First-principles data

1. 4H-SiC in P63mc, Ga on Si's site next to O on C's site, 4H polytype, charge 0, spin 1/2, on the hexagonal site of Si and the quasi-cubic site of C, about C1 symmetry, nucleus: Si with 4 C at 1.88 to 1.90 Å, 2.88 Å from the atom with the most spin: DD-PBE0 on HSE06 geometries (remark: the isotropic part lacks core polarization) ²⁹Si isotropic hf coupling (Axx + Ayy + Azz)/3 -51.4 MHz, ²⁹Si dipolar hyperfine coupling T (A∥ = a_iso + 2T) -1.90 MHz